DFT results

Within PBE, TaTiSi2 [Immm] (+3% equibiaxial strain in (010)) is found to have a maximum first-shell bond length around silicon of 2.952 Å and an out-of-plane strain normal to (010) of -3.209 %.
Within r²SCAN, PtPdSi2 [Pmn21] (+3% uniaxial strain along [010]) is found to have a maximum first-shell bond length around silicon of 2.860 Å and a ⟨ε⊥⟩ of -0.936 %.
Pt3Ta5Si8 [Pm] (+0.75% equibiaxial strain in (001)) was studied in r²SCAN, where its maximum first-shell bond length around silicon equals 3.101 Å and its out-of-plane strain normal to (001) equals -0.777 %.
PdCo2RuSi8 [Pmmm] (under 16 GPa) was studied in PBEsol, where its maximum first-shell bond length around silicon equals 2.627 Å and its volume change equals -7.464 %.
Within LDA, PdNiSi2 [Pmn21] (+2% uniaxial strain along [001]) is found to have a maximum first-shell bond length around silicon of 2.677 Å and a ⟨ε⊥⟩ of -0.689 %.
SnMgSiO5 [Amm2] (under uniaxial strain of +1.6% in the [001] direction) was studied in r²SCAN, where its maximum first-shell bond length around silicon equals 1.932 Å and its ⟨ε⊥⟩ equals -0.587 %.
ordered Hf0.25Ti0.75Si2 [Amm2] (-1% equibiaxial strain in (100)) was studied in PBEsol, where its maximum first-shell bond length around silicon equals 3.100 Å and its out-of-plane strain normal to (100) equals 0.580 %.
ordered Zr0.75Ti0.25Si [Pm] (under uniaxial strain of -1% in the [010] direction) was studied in r²SCAN, where its maximum first-shell bond length around silicon equals 2.963 Å and its ⟨ε⊥⟩ equals 0.288 %.